{"compound": "HfZrRuRh", "space_group": "F-43m", "method": "r²SCAN", "density of states within about 0.4 eV of the Fermi energy [states/eV per atom]": 0.736}
{"compound": "Au2AgIn2", "space_group": "Pmmn", "system": "neutral Vac(Au) center (next to 2 Ag and 6 In), 30-atom cell", "method": "HISS", "density of states within about 0.4 eV of the Fermi energy [states/eV per atom]": 0.292}
{"compound": "Sr2AgGa3Ge4", "space_group": "P-4m2", "system": "neutral Ga vacancy (5-fold site), 30-atom cell", "method": "r²SCAN", "density of states within about 0.4 eV of the Fermi energy [states/eV per atom]": 0.331}
{"compound": "Zr2Pd9Ge", "space_group": "P4/mmm", "system": "Ti(Zr) center, 1 in 4", "method": "HSE12s", "density of states within about 0.4 eV of the Fermi energy [states/eV per atom]": 0.197}
{"compound": "Mg5Ag6Pb", "space_group": "C2/m", "method": "HSE12s", "density of states within about 0.4 eV of the Fermi energy [states/eV per atom]": 0.233}
{"compound": "CoPdSb2", "space_group": "P-3m1", "method": "DFT-LDA", "density of states within about 0.4 eV of the Fermi energy [states/eV per atom]": 0.651}
{"compound": "Ti2Ni3CuAl2", "space_group": "P3m1", "system": "Co(Ni) center (next to 3 Al, 1 Cu, 3 Ni and 4 Ti), 1 in 12", "method": "GGA-PBEsol", "density of states within about 0.4 eV of the Fermi energy [states/eV per atom]": 0.616}
{"compound": "CrIr2Rh", "space_group": "I-4m2", "system": "neutral Cr-on-Ir antisite (site 1 of 2), 32-atom cell", "method": "MS1", "density of states within about 0.4 eV of the Fermi energy [states/eV per atom]": 0.812, "spin polarization near the Fermi level [%]": 20.11}
{"compound": "YCd7Se8", "space_group": "P4/mmm", "system": "far pair", "method": "r²SCAN", "density of states within about 0.4 eV of the Fermi energy [states/eV per atom]": 0.129}
{"compound": "Ni2PtAuBi6", "space_group": "Pm", "method": "GGA-PBEsol", "density of states within about 0.4 eV of the Fermi energy [states/eV per atom]": 0.465, "ω_max(Γ) of the simulation cell [cm^-1]": 208.4, "mixing energy relative to NiAuBi3 and NiPtBi3 in the P21/m structure [meV per atom]": -2.708}
{"compound": "Mg5Pd4Ni", "space_group": "P4/mmm", "system": "Co(Pd) center (next to 8 Mg, 1 Ni and 5 Pd), 1 in 16", "method": "GGA-PBEsol", "remark": "doubtful: it relaxed to a cell whose proportions differ from the given one's by over 8%", "density of states within about 0.4 eV of the Fermi energy [states/eV per atom]": 0.374}
{"compound": "TaPtS2Se2", "space_group": "P3m1", "system": "Fe(Ta) center, 1 in 4", "method": "HSE", "density of states within about 0.4 eV of the Fermi energy [states/eV per atom]": 0.141}